First-principles data

Compound; Space group; Method; Result
RbCmPo2; R-3m; r2SCAN+rVV10; "electron mass (in the ab plane) 0.53 m_e; electron mass (along c) 1.5 m_e"
Rb2PtTeS; Imm2; r2SCAN+rVV10; "electron mass (along a) 0.34 m_e; electron mass (along c) 0.63 m_e; electron mass (along b) 6.2 m_e"
RaReO4; I4_1/a; r2SCAN; "electron mass (in the ab plane) 3.7 m_e; electron mass (along c) 18 m_e"
C6H14Bi2I8N2O4S2; P2_1; r2SCAN+rVV10; "electron mass (along b) 1.0 m_e; electron mass (along [101]) 9.0 m_e; electron mass (at 13° from [10−1]) 38 m_e"
Tl3AsO4; P6_3; r2SCAN; "electron mass (in the ab plane) 0.38 m_e; electron mass (along c) 0.48 m_e"
BaAl4O7; Pnma; r2SCAN; "electron mass (along b) 0.43 m_e; electron mass (along a) 0.43 m_e; electron mass (along c) 0.45 m_e"
TlAcTeO6; P-31c; r2SCAN; "electron mass (in the ab plane) 0.40 m_e; electron mass (along c) 0.51 m_e"
Sr3CaRu2O9; P2_1/c; r2SCAN; "electron mass (along b) 2.4 m_e; electron mass (at 5° from the normal to the ab plane) 3.3 m_e; electron mass (at 5° from a) 11 m_e"
U2H2BrCl3; P3m1; r2SCAN+rVV10; "electron mass (in the ab plane) 11 m_e; electron mass (along c) 30 m_e"
Pb2CrUO6; C2/m; r2SCAN+U; "electron mass (at 2° from the normal to the bc plane) 0.23 m_e; electron mass (along b) 0.42 m_e; electron mass (at 2° from c) 0.53 m_e"
Fr3KCl4; Cmmm; r2SCAN+rVV10; "electron mass (along c) 0.38 m_e; electron mass (along b) 0.39 m_e; electron mass (along a) 0.40 m_e"
Na2YNpTe4; P2/m; r2SCAN+rVV10; "electron mass (at 4° from a) 0.42 m_e; electron mass (along b) 0.53 m_e; electron mass (at 4° from the normal to the ab plane) 0.70 m_e"
SrCaZn2F8; I-4; r2SCAN; "electron mass (in the ab plane) 0.57 m_e; electron mass (along c) 0.59 m_e"
C10H15AuClOP; P-1; r2SCAN+rVV10; "electron mass (at 5° from c) 3.9 m_e; electron mass (at 14° from [110]) 9.3 m_e; electron mass (at 14° from [1−10]) 25 m_e"
CaLuGaO4; Pnma; r2SCAN; "electron mass (along b) 0.40 m_e; electron mass (along a) 0.43 m_e; electron mass (along c) 0.44 m_e"
TaNbS4; Pm; r2SCAN+rVV10; "electron mass (along b) 1.1 m_e; electron mass (at 8° from a) 2.5 m_e; electron mass (at 8° from the normal to the ab plane) 8.1 m_e"
Li4DyEr3S8; R-3m; r2SCAN; "electron mass (in the ab plane) 0.46 m_e; electron mass (along c) 0.59 m_e"
Rb3Pr2YSe6; C2/m; r2SCAN+rVV10; "electron mass (along b) 0.48 m_e; electron mass (along a) 0.49 m_e; electron mass (normal to the ab plane) 0.72 m_e"
Rb2MoOBr5; I4mm; r2SCAN+U+rVV10; "electron mass (in the ab plane) 6.7 m_e; electron mass (along c) 3.6 m_e"
ZnInGaSe2S2; C2; r2SCAN; "electron mass (at 5° from the normal to the ab plane) 0.19 m_e; electron mass (at 5° from a) 0.20 m_e; electron mass (along b) 0.25 m_e"
PaS2Cl; Cmcm; r2SCAN+rVV10; "electron mass (along a) 4.0 m_e; electron mass (along c) 6.3 m_e; electron mass (along b) 30 m_e"
CsCr(SeO4)2; P-3; r2SCAN; electron mass (in the ab plane) 5.0 m_e
C13H13NO3S; P-1; r2SCAN+rVV10; "electron mass (at 21° from [1−10]) 2.6 m_e; electron mass (at 16° from [110]) 5.4 m_e; electron mass (at 7° from the normal to the ab plane) 13 m_e"
AgCu5Cl12; P-1; r2SCAN+rVV10; "electron mass (at 4° from b) 2.5 m_e; electron mass (at 3° from a) 6.3 m_e"